Calculated properties

With r²SCAN, we obtain for LaBN2 (space group P-1) a vibrational free energy F_vib at T = 50 K of 95 meV/atom, a vibrational free energy F_vib at T = 100 K of 94 meV/atom, a vibrational free energy F_vib at T = 200 K of 85 meV/atom, a vibrational free energy F_vib at T = 298 K of 71 meV/atom, a vibrational free energy F_vib at T = 600 K of -4 meV/atom and a vibrational free energy F_vib at T = 1000 K of -154 meV/atom.
Calculations on RuBe2 (space group P63/mmc) with r²SCAN yield a vibrational free energy F_vib at T = 50 K of 75 meV/atom, a vibrational free energy F_vib at T = 100 K of 74 meV/atom, a vibrational free energy F_vib at T = 200 K of 67 meV/atom, a vibrational free energy F_vib at T = 298 K of 53 meV/atom, a vibrational free energy F_vib at T = 600 K of -22 meV/atom and a vibrational free energy F_vib at T = 1000 K of -176 meV/atom.
Calculations on BiF5 (space group I4/m) with r2SCAN+rVV10 yield a vibrational free energy F_vib at T = 50 K of 48 meV/atom, a vibrational free energy F_vib at T = 100 K of 45 meV/atom, a vibrational free energy F_vib at T = 200 K of 28 meV/atom, a vibrational free energy F_vib at T = 298 K of 2 meV/atom, a vibrational free energy F_vib at T = 600 K of -115 meV/atom and a vibrational free energy F_vib at T = 1000 K of -328 meV/atom.
Calculations on Sr5(PO4)3F (space group P63/m) with r²SCAN yield a vibrational free energy F_vib at T = 50 K of 76 meV/atom, a vibrational free energy F_vib at T = 100 K of 74 meV/atom, a vibrational free energy F_vib at T = 200 K of 63 meV/atom, a vibrational free energy F_vib at T = 298 K of 45 meV/atom, a vibrational free energy F_vib at T = 600 K of -46 meV/atom and a vibrational free energy F_vib at T = 1000 K of -219 meV/atom.
With r2SCAN+rVV10, we obtain for PuF5 (space group I4/m) a vibrational free energy F_vib at T = 50 K of 46 meV/atom, a vibrational free energy F_vib at T = 100 K of 42 meV/atom, a vibrational free energy F_vib at T = 200 K of 24 meV/atom, a vibrational free energy F_vib at T = 298 K of -3 meV/atom, a vibrational free energy F_vib at T = 600 K of -125 meV/atom and a vibrational free energy F_vib at T = 1000 K of -344 meV/atom.
With r2SCAN+rVV10, we obtain for Ba2Cd2As3 (space group C2/m) a vibrational free energy F_vib at T = 50 K of 20 meV/atom, a vibrational free energy F_vib at T = 100 K of 13 meV/atom, a vibrational free energy F_vib at T = 200 K of -15 meV/atom, a vibrational free energy F_vib at T = 298 K of -54 meV/atom, a vibrational free energy F_vib at T = 600 K of -219 meV/atom and a vibrational free energy F_vib at T = 1000 K of -498 meV/atom.
With r2SCAN+rVV10, we obtain for ordered Hg0.5Cd0.5Te (space group P-4m2) a vibrational free energy F_vib at T = 50 K of 14 meV/atom, a vibrational free energy F_vib at T = 100 K of 4 meV/atom, a vibrational free energy F_vib at T = 200 K of -32 meV/atom, a vibrational free energy F_vib at T = 298 K of -79 meV/atom, a vibrational free energy F_vib at T = 600 K of -269 meV/atom and a vibrational free energy F_vib at T = 1000 K of -581 meV/atom.
With r2SCAN+rVV10, we obtain for ordered Rb1.5K0.5S (space group P-4m2) a vibrational free energy F_vib at T = 50 K of 18 meV/atom, a vibrational free energy F_vib at T = 100 K of 11 meV/atom, a vibrational free energy F_vib at T = 200 K of -18 meV/atom, a vibrational free energy F_vib at T = 298 K of -59 meV/atom, a vibrational free energy F_vib at T = 600 K of -229 meV/atom and a vibrational free energy F_vib at T = 1000 K of -515 meV/atom.